1. Ti2MoMn3 [P4/mmm]: r2SCAN incompressibility 192 GPa
2. Ag2AlBO4 [I-4, No. 82]: MACE-MPA-0 (machine-learned potential) incompressibility 134 GPa
3. Sc2Pt2In [P4/mbm]: PET-OMat-S (machine-learned potential) incompressibility 111 GPa
4. ScPdCuNi3 [R3m]: PET-OMat-S (machine-learned potential) incompressibility 154 GPa
5. BaCuBiSe3 [P21/m, No. 11]: PBEsol incompressibility 43 GPa
6. Ni2CuAl [R-3m, No. 166]: EAM (force field) incompressibility 76 GPa
7. RbK2OCl [P4/mbm, No. 127]: optB88-vdW incompressibility 23 GPa
8. SrAl2S4 [Cccm, No. 66]: PBEsol incompressibility 40 GPa
9. Mg8Ni5PdCu2 [P2/m]: MACE-MPA-0 (machine-learned potential) incompressibility 80 GPa
10. La2YIn3Te6 [C2/m, No. 12]: PET-OMat-S (machine-learned potential) incompressibility 27 GPa
11. MgScAu2 [P63/mmc, No. 194]: PBEsol incompressibility 106 GPa
12. ordered Sr0.5Ca0.5TaNO2 [Pm, No. 6]: PBEsol incompressibility 162 GPa
13. AgCd2TlS4 [I-42m]: PBEsol incompressibility 60 GPa
14. Cd6Te3S2Se [Cm, No. 8]: Stillinger-Weber (force field) incompressibility 49 GPa
15. ordered Al2Te1.5S1.5 [Cm, No. 8]: PET-OMat-S (machine-learned potential) incompressibility 27 GPa
16. ordered Cd0.2Zn0.8Se0.8Te0.2 [Imm2, No. 44]: MACE-MPA-0+D3(BJ) (machine-learned potential) incompressibility 57 GPa
17. Ta2AuAl [I4/mmm, No. 139]: PBEsol incompressibility 193 GPa
18. W3Cr [Fm-3m, No. 225]: SevenNet-l3i5 (machine-learned potential) incompressibility 313 GPa
19. Sr3GeO [Imma, No. 74]: PBEsol incompressibility 50 GPa
20. In2Ga4Te3S3 [Cm, No. 8]: MACE-MPA-0+D3(BJ) (machine-learned potential) incompressibility 27 GPa
21. KMnCl3 [P21/m, No. 11]: MACE-MPA-0 (machine-learned potential) (remark: not the ground state) incompressibility 13 GPa
22. ordered In0.2Al0.8As0.6Sb0.4 [Cm, No. 8]: PET-OMat-S+D3(BJ) (machine-learned potential) incompressibility 61 GPa
23. Mo4InGeC2 [P-6m2, No. 187]: PBEsol incompressibility 208 GPa
24. Co4PdNi [Amm2]: EAM (force field) incompressibility 175 GPa
25. ZrTi2MoZn2 [Cmmm, No. 65]: SevenNet-0 (machine-learned potential) incompressibility 128 GPa
26. VWMo2Si8 [Cmm2, No. 35]: PET-OMat-S (machine-learned potential) incompressibility 198 GPa
27. ordered CdSe0.25Te0.75 [Amm2, No. 38]: r2SCAN incompressibility 43 GPa
28. Co3NiAg2Sb8 [Cm, No. 8]: MACE-MPA-0 (machine-learned potential) incompressibility 80 GPa
29. ordered RhAl0.625Ga0.375 [P1, No. 1]: PET-OMAD-S+D3(BJ) (machine-learned potential) incompressibility 198 GPa
30. RhCo3 [P4/mmm]: MACE-MPA-0 (machine-learned potential) incompressibility 212 GPa
31. PdPb2 [I4/mcm, No. 140]: MACE-MPA-0 (machine-learned potential) incompressibility 61 GPa
32. Pt2PdNi6 [P42/mnm]: EAM (force field) incompressibility 198 GPa